Formula & Space group & Functional & Shear modulus [GPa] & Young's modulus [GPa] \\
\hline
Sc7In3 & Immm & r2SCAN meta-GGA & 43 & 108 \\